HgZnBiBr (space group P3m1), (11-20) surface, 9.4 Å film; PBEsol (remark: doubtful: it includes the strain energy of another functional's geometry); surface energy: 0.17 J/m²
Ga2PAs (space group R3m), (11-20) surface, 7.8 Å film; PBE (remark: doubtful: it includes the strain energy of another functional's geometry); surface energy: 0.63 J/m²
Mg₂PBr(112̄0) slab (space group R3m), 4.2 Å thin film; PBE; surface energy: 0.31 J/m²
NbMoN2 (space group P-6m2), (11-20) surface, 8.8 Å film; PET-OMat-S (machine-learned potential); surface energy: 1.45 J/m²
zirconium monosulfide (ZrS) (space group P6₃/mmc), (101̄0) surface, 5.8 Å thin film; PBEsol; surface energy: 1.24 J/m²
baddeleyite (zirconia), (010) surface, 10.5 Å thin film; rigid-ion Morse (force field); surface energy: 3.87 J/m²; vs experiment: ZrO2 (monoclinic, P21/c): mean surface energy 1.9 J/m² (surface enthalpy, derived from calorimetric data)
NbReSi(101̄0) slab (space group P6̄2m), 11.9 Å thin film; PBE; surface energy: 2.56 J/m²
Fe (space group Fm-3m), (111) surface, 7.9 Å film; PBEsol (remark: doubtful); surface energy: 3.18 J/m²; vs experiment: Fe (phase not stated): mean surface energy 2.1 J/m² (generally measured just below melting point)
alpha-zirconium(101̄0) slab, 11.0 Å thin film; r2SCAN (remark: doubtful: it includes the strain energy of another functional's geometry); surface energy: 1.80 J/m²; vs experiment: Zr (α (hcp), P63/mmc): mean surface energy 1.9 J/m²
half-Heusler yttrium platinum antimonide(110) slab, 4.6 Å thin film; r2SCAN; surface energy: 1.18 J/m²
Cu3Au-type PtCu₃(111) slab, 4.3 Å thin film; PBE; surface energy: 1.43 J/m²
YSc₂InN₄(100) slab (space group I4̄m2), 11.5 Å thin film; PBEsol; surface energy: 1.06 J/m²
InGaNAs (space group P3m1), (11-20) surface, 5.6 Å film; PBEsol; surface energy: 0.70 J/m²
Pb₂SnSSe₂(112̄0) slab (space group P3m1), 4.3 Å thin film; LDA (remark: doubtful: it includes the strain energy of another functional's geometry); surface energy: 0.32 J/m²
Ta2S5 (space group Pmmn), (010) surface, 7.3 Å film; PBEsol; surface energy: 0.61 J/m²
Na2CdCl4 (space group Pbam), (010) surface, 17.7 Å film; BLYP; surface energy: 0.16 J/m²